According to harmonic transition-state theory on rev-vdW-DF2, the surface reaction CH$_2$NH_ads → CH$_2$_ads + NH_ads over Mo(110) (remark: this method missed its lab check on barriers) has a log10 of the forward rate constant in s⁻¹ at 200 °C of 6.1, a log10 of the forward rate constant in s⁻¹ at 300 °C of 7.4, a log10 of the forward rate constant in s⁻¹ at 400 °C of 8.3, a log10 of the reverse reaction rate per site in s⁻¹ at unit coverages and 300 °C of -3.0 and a log10 of the reactive sticking coefficient at 300 °C of 0.0. According to harmonic transition-state theory on RPBE//rev-vdW-DF2, the reaction BHCl* → BCl* + H* on Rh(111) (remark: the saddle is mainly another motion than the bond's breaking) has a log10 of the forward rate constant in s⁻¹ at 200 °C of 12.7, a log10 of the forward rate constant in s⁻¹ at 300 °C of 12.7, a log10 of the forward rate constant in s⁻¹ at 400 °C of 12.7 and a log10 of the reverse reaction rate per site in s⁻¹ at unit coverages and 300 °C of 3.5. At the harmonic transition-state theory on optB88-vdW//rev-vdW-DF2 level, the surface step CH$_3$N(CH$_2$)CH$_2$CN(CH$_3$)CH$_3$* + O* → CH$_3$N(CH)CH$_2$CN(CH$_3$)CH$_3$* + OH* on the (111) face of nickel (remark: the same calculation in rev-vdW-DF2 missed its lab check on barriers) shows a log10 of the forward rate constant in site⁻¹ s⁻¹ at 200 °C and unit coverages of -0.4, a log10 of the forward rate constant in site⁻¹ s⁻¹ at 300 °C and unit coverages of 2.1, a log10 of the forward rate constant in site⁻¹ s⁻¹ at 400 °C and unit coverages of 3.8 and a log10 of the reverse reaction rate per site in s⁻¹ at unit coverages and 300 °C of 4.5. At the harmonic transition-state theory on rev-vdW-DF2 level, the surface step BH$_3$* + Cl* → BH$_2$* + HCl* on the (111) face of iridium (remark: this method missed its lab check on barriers; only an estimate, as no saddle converged) shows a log10 of the forward rate constant in site⁻¹ s⁻¹ at 200 °C and unit coverages of 1.9, a log10 of the forward rate constant in site⁻¹ s⁻¹ at 300 °C and unit coverages of 4.0, a log10 of the forward rate constant in site⁻¹ s⁻¹ at 400 °C and unit coverages of 5.5 and a log10 of the reverse reaction rate per site in s⁻¹ at unit coverages and 300 °C of 12.2. At the harmonic transition-state theory on optB88-vdW//rev-vdW-DF2 level, the surface reaction CH$_2$C(C)C(CH$_2$)O_ads → CH$_2$CO_ads + CH$_2$CC_ads over Ru(10$\bar{1}$1) (remark: the same calculation in rev-vdW-DF2 missed its lab check on barriers) shows a log10 of the forward rate constant in s⁻¹ at 200 °C of 6.7, a log10 of the forward rate constant in s⁻¹ at 300 °C of 8.0, a log10 of the forward rate constant in s⁻¹ at 400 °C of 8.8 and a log10 of the reverse reaction rate per site in s⁻¹ at unit coverages and 300 °C of 5.3. At the harmonic transition-state theory on r²SCAN+rVV10//rev-vdW-DF2 level, the reaction Si(CH3)3(N(C(CH3)(NCH(CH3)2))(CH(CH3)2))* → Si(CH3)2(N(C(CH3)(NCH(CH3)2))(CH(CH3)2))* + CH3* on Cu(111) (remark: the same calculation in rev-vdW-DF2 missed its lab check on barriers; the surface itself rearranges) shows a log10 of the forward rate constant in s⁻¹ at 200 °C of -11.3, a log10 of the forward rate constant in s⁻¹ at 300 °C of -7.5, a log10 of the forward rate constant in s⁻¹ at 400 °C of -4.7, a log10 of the reverse reaction rate per site in s⁻¹ at unit coverages and 300 °C of -7.2 and a log10 of the reactive sticking coefficient at 300 °C of -16.0. At the harmonic transition-state theory on rev-vdW-DF2 level, the reaction CoHCl* + H* → CoCl* + H2* on Co(0001) (remark: this method missed its lab check on barriers; only an estimate, as no saddle converged) shows a log10 of the forward rate constant in site⁻¹ s⁻¹ at 200 °C and unit coverages of 2.2, a log10 of the forward rate constant in site⁻¹ s⁻¹ at 300 °C and unit coverages of 4.4, a log10 of the forward rate constant in site⁻¹ s⁻¹ at 400 °C and unit coverages of 5.9 and a log10 of the reverse reaction rate per site in s⁻¹ at unit coverages and 300 °C of 10.1. At the harmonic transition-state theory on optB88-vdW//rev-vdW-DF2 level, the Hf(NH$_2$)I* + H* → Hf(NH$_2$)* + HI* step on the (100) surface of HfN with mixed Hf/N termination (remark: the same calculation in rev-vdW-DF2 missed its lab check on barriers; the program warned about an electronic state; close to its periodic image, so may depend on the cell's size; freeing the products takes more than this barrier; probably too high; only an estimate, as no saddle converged; a reactant or product has no intact minimum) shows a log10 of the forward rate constant in site⁻¹ s⁻¹ at 200 °C and unit coverages of -15.4, a log10 of the forward rate constant in site⁻¹ s⁻¹ at 300 °C and unit coverages of -10.3 and a log10 of the forward rate constant in site⁻¹ s⁻¹ at 400 °C and unit coverages of -6.6. According to harmonic transition-state theory on RPBE//rev-vdW-DF2, the reaction MoCl* → Mo* + Cl* on Si-terminated tetragonal MoSi2(112) has a log10 of the forward rate constant in s⁻¹ at 200 °C of 0.1, a log10 of the forward rate constant in s⁻¹ at 300 °C of 2.2, a log10 of the forward rate constant in s⁻¹ at 400 °C of 3.7 and a log10 of the reverse reaction rate per site in s⁻¹ at unit coverages and 300 °C of 7.9. At the harmonic transition-state theory on rev-vdW-DF2 level, the reaction NiCl2* + Si* → NiCl* + SiCl* on Ni/Si-terminated NiSi(111) (remark: this method missed its lab check on barriers) shows a log10 of the forward rate constant in site⁻¹ s⁻¹ at 200 °C and unit coverages of 7.1, a log10 of the forward rate constant in site⁻¹ s⁻¹ at 300 °C and unit coverages of 8.1, a log10 of the forward rate constant in site⁻¹ s⁻¹ at 400 °C and unit coverages of 8.8 and a log10 of the reverse reaction rate per site in s⁻¹ at unit coverages and 300 °C of 4.9. At the harmonic transition-state theory on RPBE//rev-vdW-DF2 level, HCN(a) → CN(a) + H(a) on the Si-terminated (10$\bar{1}$2) face of NbSi$_2$ (remark: the surface itself rearranges; the barrier may be far too high, as the path may not begin at the reactant's lowest pose) shows a log10 of the forward rate constant in s⁻¹ at 200 °C of 2.6, a log10 of the forward rate constant in s⁻¹ at 300 °C of 4.6, a log10 of the forward rate constant in s⁻¹ at 400 °C of 6.0, a log10 of the reverse reaction rate per site in s⁻¹ at unit coverages and 300 °C of 6.1 and a log10 of the reactive sticking coefficient at 300 °C of -1.5. According to harmonic transition-state theory on optB88-vdW//rev-vdW-DF2, the reaction Rh(acac)(CO)2* → Rh(CO)2* + acac* on Si-terminated MnP-type RhSi(011) (axes b < a < c) (acac: acetylacetonate) (remark: the same calculation in rev-vdW-DF2 missed its lab check on barriers) has a log10 of the forward rate constant in s⁻¹ at 200 °C of 12.2, a log10 of the forward rate constant in s⁻¹ at 300 °C of 12.3, a log10 of the forward rate constant in s⁻¹ at 400 °C of 12.4, a log10 of the reverse reaction rate per site in s⁻¹ at unit coverages and 300 °C of 6.0 and a log10 of the reactive sticking coefficient at 300 °C of 0.0. At the harmonic transition-state theory on optB88-vdW//rev-vdW-DF2 level, Si$_3$H$_8$* dissociation into SiH$_3$SiH$_2$* and SiH$_3$* on the Co/Si-terminated CoSi(100) surface (remark: the same calculation in rev-vdW-DF2 missed its lab check on barriers; an adsorbate has partly split; it probably has a faster way to split) shows a log10 of the forward rate constant in s⁻¹ at 200 °C of 8.8, a log10 of the forward rate constant in s⁻¹ at 300 °C of 9.5 and a log10 of the forward rate constant in s⁻¹ at 400 °C of 10.0. At the harmonic transition-state theory on r²SCAN+rVV10//rev-vdW-DF2 level, the reaction Mo((CH3)3CN)(N(CH3)2)* → Mo(N(CH3)2)* + (CH3)3CN* on Mo/N-terminated β-Mo2N(001) (remark: the same calculation in rev-vdW-DF2 missed its lab check on barriers; the program warned about an electronic state; a much lower path may exist; an earlier saddle may be higher) shows a log10 of the forward rate constant in s⁻¹ at 200 °C of -4.2, a log10 of the forward rate constant in s⁻¹ at 300 °C of -1.2 and a log10 of the forward rate constant in s⁻¹ at 400 °C of 0.9. At the harmonic transition-state theory on r²SCAN+rVV10//rev-vdW-DF2 level, the reaction NH2CH2CH2NH* → NH2CH2CH2N* + H* on Al/Ni-terminated NiAl(110) (remark: the same calculation in rev-vdW-DF2 missed its lab check on barriers) shows a log10 of the forward rate constant in s⁻¹ at 200 °C of 4.0, a log10 of the forward rate constant in s⁻¹ at 300 °C of 5.7, a log10 of the forward rate constant in s⁻¹ at 400 °C of 6.8 and a log10 of the reverse reaction rate per site in s⁻¹ at unit coverages and 300 °C of 1.5. According to harmonic transition-state theory on RPBE//rev-vdW-DF2, loss of one I atom from adsorbed CH$_3$I to the surface, forming CH$_3$* and I*, on Si-terminated WSi$_2$(112) in the tetragonal phase has a log10 of the forward rate constant in s⁻¹ at 200 °C of 6.9, a log10 of the forward rate constant in s⁻¹ at 300 °C of 7.7, a log10 of the forward rate constant in s⁻¹ at 400 °C of 8.4, a log10 of the reverse reaction rate per site in s⁻¹ at unit coverages and 300 °C of -10.9 and a log10 of the reactive sticking coefficient at 300 °C of -7.4.